Ni4GeO6 in Pmma
functional: r2SCAN+U
Wulff-averaged surface energy: 0.76 J/m²
relative area of the most exposed facet family in the Wulff construction: 62 %
flatness of the Wulff construction: 3.28
elongation of the equilibrium morphology: 1.03
Wadell sphericity of the Wulff polyhedron: 0.69
formation energy of a 5 nm nanoparticle: -1.329 eV/atom

InSiSe3 in No. 162
functional: r2SCAN+rVV10
theoretical smallest valence-to-conduction band separation at the same k-point: 1.70 eV

SrPr2Sc2O7 in No. 4
functional: r2SCAN+rVV10
splitting between the lowest and next conduction bands at the conduction band minimum: 0.47 eV
smallest energy separation to the next band among states near the valence band maximum: 0.00 eV
hole effective mass in the lightest direction: 3.38 m0
mh* along the heaviest direction: 9.76 m0
energy separation between the VBM and the opposite-spin valence band edge: 0.00 eV
separation ΔE between the top valence band and the next lower band at the hole band edge: 0.08 eV

Ni5ZnGe3 in No. 193
functional: r2SCAN
formation enthalpy: -0.18 eV/atom

W2O7 in I-4
functional: HSE06
theoretical band gap: 3.48 eV

Ti2Mn3Ge in No. 194
functional: r2SCAN
remark: the magnetic order is undecided
magnetic moment per atom: 0.18 μB/atom

BaCuScS3 in No. 63
functional: DD-r2SCANH with spin-orbit coupling
Eg^dir − Eg (DD-r2SCANH): 0.20 eV

SiBCP in P3m1, interstitial H
functional: r2SCAN, against HSE06's band edges
donor ionisation energy (EC − ED): 1.07 eV
acceptor level above the VBM: 0.42 eV
depth ΔE of the deepest defect level from the closer of Ec and Ev: 0.42 eV
ΔE_form(H_i, q = +1) at the VBM: 2.21 eV

Pb3Ru3O10 in No. 141
functional: r2SCAN
volume per atom: 12.9 Å³/atom

LuNb3O6 in No. 182
functional: r2SCAN
crystal density: 7.32 g cm⁻³
energy relative to the most stable decomposition products: -25 meV per atom
atomisation energy per atom: 7.03 eV/atom

Li2GaBS4 in No. 82
functional: HSE06
magnetic moment per atom: 0.00 μB/atom

Ca6Cu5AgBiP5 in No. 189
functional: r2SCAN
magnetic moment per atom: 0.00 μB/atom

Sc3Bi2Se in Fddd
functional: r2SCAN
bulk modulus B0: 69 GPa

Ti2MnCo in No. 225
functional: r2SCAN
crystal density: 6.75 g cm⁻³
energy relative to the most stable decomposition products: 19 meV per atom
atomisation energy per atom: 4.60 eV/atom
total density of states (TDOS) at EF: 0.28 per eV per atom

NaSn2F5 in No. 133
functional: r2SCAN
magnetic moment per atom: 0.00 μB/atom

CoNi in No. 166
functional: r2SCAN
average energy of a set of vacancies: 1.73 eV